When orthorhombic TaNb3O8 (space group #21) (at a pressure of 8 GPa) is calculated with PBEsol, the average volume per atom is 11.2 A^3/atom.